DFT results

Crystal & Symmetry & Case & Functional & Result \\
\hline
tetragonal MnPtNi$_6$ & P4/mmm & at a pressure of 10 GPa & DFT (PBE) & density of states within about 0.2 eV of the Fermi level 1.490 states/eV per atom; spin polarisation near the Fermi level -37.15 %; largest spin moment on one atom 3.142 μB \\
hcp indium metal & - & - & SCAN & density of states within about 0.2 eV of the Fermi level 0.437 states/eV per atom; mean Fermi velocity 14.52 10⁵ m/s \\